| Formula | Symmetry | System | Functional | Remark | Result |
|---|---|---|---|---|---|
| LuScS2Br2 | Pmm2 | - | MACE-MPA-0+D3(BJ) (machine-learned potential) | without LO-TO splitting | maximum zone-center phonon frequency (no LO-TO splitting) 329 cm^-1 |
| Ta5Nb5C2N3 | P3m1 | - | rev-vdW-DF2 | - | DOS near EF (about ±0.4 eV) 0.402 states/eV per atom |
| orthorhombic Ag2PO4 | Fddd | point defect S_P, 1 in every 6 substituted | hybrid DFT (HSE06) | - | DOS near EF (about ±0.4 eV) 0.257 states/eV per atom |
| tetragonal Sr2ZnGa3Al4 | P-4m2 | neutral point defect Ga_Al (site 1 of 3), 40-atom simulation cell | DFT (r2SCAN) | - | average outward relaxation of the first-neighbor shell around the defect 0.003 Å; max. displacement of host atoms 0.019 Å |